Crystal  Space group  Case  Functional  Calculated bandgap [eV]  expt.
silicon carbide (SiC)  P3m1  +3% strain along the [11-20] axis, no transverse cell relaxation  HLE17  2.40  unstrained SiC (6H, P63mc): band gap = 3.03 eV (300 K)